First-principles data

ωB97M-V/SMD//B3LYP-D4 run on the intermediate in the aqueous cleavage of the In-N bond of In(NH2)2(NH3)-NHIn(NH2)2(NH3) (a cluster model of InN) by H2O2 (keeping its O-O bond), 3 further explicit waters, etchant at 1 mol/L, a path on which the metal first binds the new group; at this point: with the bond whole and a new group other than water on the metal finished: In-N Wiberg bond order (bond to the leaving group) = 0.41, intrinsic atomic orbital charge on the central In = 1.44 e, intrinsic atomic orbital charge on the leaving N = -1.00 e
ωB97M-V/SMD//B3LYP-D4 run on aqueous OH⁻ cleavage transition state of the In-N bond in the InF2(H2O)-NHIn(OH)2(H2O) cluster model of InN, 3 further explicit waters, etchant at 1 mol/L, hydrolysis; at this point: In-N breaks finished: In-N Wiberg bond order (bond to the leaving group) = 0.08, intrinsic atomic orbital charge on the central In = 1.58 e, intrinsic atomic orbital charge on the leaving N = -1.03 e